Simulation summary

Q: What does ωB97M-V/SMD//B3LYP-D4 give for the oxidation of the Si–Si bond in the silicon cluster model SiF₃–SiH₃ by aqueous peracetic acid (3 additional explicit water molecules, 1 M etchant, stepwise oxidation) (remark: this method missed its lab check)?
A: The gas-phase electronic contribution to ΔG‡ at 25 °C is 11.8 kJ mol⁻¹, the continuum solvation term of the activation Gibbs energy ΔG‡ at 25 °C is -16.9 kJ mol⁻¹, the contribution of the zero-point energy change to the free energy of activation at 25 °C is 3.1 kJ mol⁻¹, the thermal enthalpy term ΔH‡_therm of the Gibbs energy of activation at 25 °C is -0.8 kJ mol⁻¹ and the −TΔS‡ at 25 °C is 55.2 kJ mol⁻¹.

Q: What does ωB97M-V/SMD//B3LYP-D4 give for the aqueous oxidation of the Si-As bond of Si(OH)3-AsH2 (a cluster model of arsenic-doped silicon) by H2O2 (3 additional explicit water molecules, 1 M etchant, stepwise oxidation) (remark: this method missed its lab check)?
A: The gas-phase electronic contribution to ΔG‡ at 25 °C is -26.0 kJ mol⁻¹, the continuum solvation term of the activation Gibbs energy ΔG‡ at 25 °C is 63.6 kJ mol⁻¹, the contribution of the zero-point energy change to the free energy of activation at 25 °C is 4.1 kJ mol⁻¹, the thermal enthalpy term ΔH‡_therm of the Gibbs energy of activation at 25 °C is -2.4 kJ mol⁻¹ and the −TΔS‡ at 25 °C is 57.3 kJ mol⁻¹.

Q: What does ωB97M-V/SMD//B3LYP-D4 give for the aqueous cleavage of the P-O bond of [PH(O)2-OPH(O)2]²⁻ by water (model with 3 extra explicit waters, reacting associatively in pure water) (remark: this method missed its lab check; continuum solvation is poor at so high a charge)?
A: The gas-phase electronic contribution to ΔG‡ at 25 °C is 158.4 kJ mol⁻¹, the continuum solvation term of the activation Gibbs energy ΔG‡ at 25 °C is -20.3 kJ mol⁻¹, the contribution of the zero-point energy change to the free energy of activation at 25 °C is -8.3 kJ mol⁻¹, the thermal enthalpy term ΔH‡_therm of the Gibbs energy of activation at 25 °C is -0.4 kJ mol⁻¹ and the −TΔS‡ at 25 °C is -1.6 kJ mol⁻¹.

Task: estimate the ωB97M-V/SMD//B3LYP-D4 result for the oxidative attack of H₂O₂ on the Si–Si bond of SiH(SiH₃)(OH)–SiH₃ (a cluster representing silicon) in water (one-step oxidation pathway at c_etchant = 1 M, model with 3 additional explicit H₂O) (remark: this method missed its lab check; a lower path may exist).
Answer: gas-phase electronic contribution to ΔG‡ at 25 °C 38.0 kJ mol⁻¹, continuum solvation term of the activation Gibbs energy ΔG‡ at 25 °C 15.4 kJ mol⁻¹, contribution of the zero-point energy change to the free energy of activation at 25 °C 1.0 kJ mol⁻¹, thermal enthalpy term ΔH‡_therm of the Gibbs energy of activation at 25 °C -1.5 kJ mol⁻¹ and −TΔS‡ at 25 °C 54.3 kJ mol⁻¹

Task: estimate the ωB97M-V/SMD//B3LYP-D4 result for the aqueous Si(CH₃)₂(NH₂)-NHSiH₃ + HF + H₃O⁺ reaction (Si–N cleavage, SiCN cluster model) (associative route in 1 M pre-associated etchant with 3 extra explicit solvent waters) (remark: this method missed its lab check; ωB97M-V's Si-N barriers are far below those from measured etch rates).
Answer: gas-phase electronic contribution to ΔG‡ at 25 °C 27.2 kJ mol⁻¹, continuum solvation term of the activation Gibbs energy ΔG‡ at 25 °C -7.1 kJ mol⁻¹, contribution of the zero-point energy change to the free energy of activation at 25 °C 1.3 kJ mol⁻¹, thermal enthalpy term ΔH‡_therm of the Gibbs energy of activation at 25 °C -5.1 kJ mol⁻¹ and −TΔS‡ at 25 °C 10.9 kJ mol⁻¹

Q: What does ωB97M-V/SMD//B3LYP-D4 give for the hydrolytic cleavage of Si(CH₃)₂(OH)-OSi(OH)₃ (model cluster for low-k SiOCH) at its Si–O bond with the aid of H₃PO₄ in aqueous medium (microsolvated by 3 extra waters, 1 mol/L etchant, associative route) (remark: this method missed its lab check)?
A: The gas-phase electronic contribution to ΔG‡ at 25 °C is -13.3 kJ mol⁻¹, the continuum solvation term of the activation Gibbs energy ΔG‡ at 25 °C is 35.8 kJ mol⁻¹, the contribution of the zero-point energy change to the free energy of activation at 25 °C is 16.0 kJ mol⁻¹, the thermal enthalpy term ΔH‡_therm of the Gibbs energy of activation at 25 °C is -3.9 kJ mol⁻¹ and the −TΔS‡ at 25 °C is 65.7 kJ mol⁻¹.

Task: estimate the ωB97M-V/SMD//B3LYP-D4 result for H₃O⁺-assisted hydrolysis of GeCl(OH)₂–OGeH₃ (a cluster mimicking GeO₂) at the Ge–O bond in water (microsolvated by 3 extra waters, 1 mol/L etchant, associative route) (remark: this method missed its lab check).
Answer: gas-phase electronic contribution to ΔG‡ at 25 °C -76.7 kJ mol⁻¹, continuum solvation term of the activation Gibbs energy ΔG‡ at 25 °C 55.8 kJ mol⁻¹, contribution of the zero-point energy change to the free energy of activation at 25 °C 13.4 kJ mol⁻¹, thermal enthalpy term ΔH‡_therm of the Gibbs energy of activation at 25 °C -6.1 kJ mol⁻¹ and −TΔS‡ at 25 °C 66.0 kJ mol⁻¹

Q: What does ωB97M-V/SMD//B3LYP-D4 give for HF attack in aqueous solution that breaks the Si–Si bond of Si(OH)₂-Si on a (100)-type edge of a ten-atom silicon cage passivated with hydrogen (microsolvated by 3 extra waters, 1 mol/L etchant, associative route) (remark: this method missed its lab check; the vibrations don't confirm a saddle)?
A: The gas-phase electronic contribution to ΔG‡ at 25 °C is 53.1 kJ mol⁻¹, the continuum solvation term of the activation Gibbs energy ΔG‡ at 25 °C is -58.6 kJ mol⁻¹, the contribution of the zero-point energy change to the free energy of activation at 25 °C is 8.3 kJ mol⁻¹, the thermal enthalpy term ΔH‡_therm of the Gibbs energy of activation at 25 °C is -1.7 kJ mol⁻¹ and the −TΔS‡ at 25 °C is 56.5 kJ mol⁻¹.

Q: What does ωB97M-V/SMD//B3LYP-D4 give for Nb-N scission by HF at an oxidized Nb nitride surface (aqueous, cluster model NbO(OH)₂-NHNbO(OH)₂) (3 additional explicit H₂O, etchant at 1 mol L⁻¹, path starting with binding of the new group at the metal center) (remark: this method missed its lab check; the metal has fewer neighbors than in many solids, so may react far more easily than its film; the metal may hold too few waters; ωB97M-V's barriers on metals are below measured ones; forms with a further bridge, which can be much lower, were left out)?
A: The gas-phase electronic contribution to ΔG‡ at 25 °C is 45.1 kJ mol⁻¹, the continuum solvation term of the activation Gibbs energy ΔG‡ at 25 °C is 5.9 kJ mol⁻¹, the contribution of the zero-point energy change to the free energy of activation at 25 °C is -7.6 kJ mol⁻¹, the thermal enthalpy term ΔH‡_therm of the Gibbs energy of activation at 25 °C is -0.1 kJ mol⁻¹ and the −TΔS‡ at 25 °C is -1.0 kJ mol⁻¹.

Q: What does ωB97M-V/SMD//B3LYP-D4 give for the aqueous cleavage of the Si-O bond of SiF2-O in the ring SiF2O(SiH2O)4 (a cluster model of SiO2) by OH⁻ (microsolvated by 3 extra waters, 1 mol/L etchant, associative route) (remark: this method missed its lab check)?
A: The gas-phase electronic contribution to ΔG‡ at 25 °C is 50.4 kJ mol⁻¹, the continuum solvation term of the activation Gibbs energy ΔG‡ at 25 °C is 23.8 kJ mol⁻¹, the contribution of the zero-point energy change to the free energy of activation at 25 °C is -6.6 kJ mol⁻¹, the thermal enthalpy term ΔH‡_therm of the Gibbs energy of activation at 25 °C is -1.5 kJ mol⁻¹ and the −TΔS‡ at 25 °C is 0.3 kJ mol⁻¹.

Task: estimate the ωB97M-V/SMD//B3LYP-D4 result for H₃PO₄-mediated Ga–Sb bond scission in the GaSb model cluster Ga(OH)₂(H₂O)-SbH₂ in water (3 additional explicit H₂O, etchant at 1 mol L⁻¹, path starting with binding of the new group at the metal center) (remark: this method missed its lab check; the metal has fewer neighbors than in many solids, so may react far more easily than its film; the metal may hold too few waters; ωB97M-V's barriers on metals are below measured ones).
Answer: gas-phase electronic contribution to ΔG‡ at 25 °C 106.8 kJ mol⁻¹, continuum solvation term of the activation Gibbs energy ΔG‡ at 25 °C -3.0 kJ mol⁻¹, contribution of the zero-point energy change to the free energy of activation at 25 °C -16.0 kJ mol⁻¹, thermal enthalpy term ΔH‡_therm of the Gibbs energy of activation at 25 °C -2.6 kJ mol⁻¹ and −TΔS‡ at 25 °C 6.3 kJ mol⁻¹

Q: What does ωB97M-V/SMD//B3LYP-D4 give for OH⁻-induced Si–N bond scission at the Si(OH)₂-NH unit of the silicon nitride model ring Si(OH)₂NH(SiH₂NH)₂ in water (microsolvated by 3 extra waters, 1 mol/L etchant, associative route) (remark: this method missed its lab check; ωB97M-V's Si-N barriers are far below those from measured etch rates)?
A: The gas-phase electronic contribution to ΔG‡ at 25 °C is 36.5 kJ mol⁻¹, the continuum solvation term of the activation Gibbs energy ΔG‡ at 25 °C is 21.2 kJ mol⁻¹, the contribution of the zero-point energy change to the free energy of activation at 25 °C is -6.7 kJ mol⁻¹, the thermal enthalpy term ΔH‡_therm of the Gibbs energy of activation at 25 °C is -3.4 kJ mol⁻¹ and the −TΔS‡ at 25 °C is 6.1 kJ mol⁻¹.